{"formula": "La₂Te₄O₁₁(201)", "sg": "C2/c, monoclinic", "case": "O termination above Te, from the bulk band edges", "xc": "r2SCAN", "electron affinity (EA) [eV]": 2.40}
{"formula": "KC₆HO₄Cl₂·2H₂O(10-1)", "sg": "P2₁/c, monoclinic", "case": "H termination above O (out of CO), H (out of CHO₂), KHO (out of KHOCl), Cl (out of KHOCl), H, CO, CHO₂, CH₂OCl, C, C₂O, C₂O, C, CH₂OCl, CO₂ (out of CHO₂), C (out of CO) and KHOCl, from the bulk band edges", "xc": "HSE06", "ionisation energy [eV]": 6.32}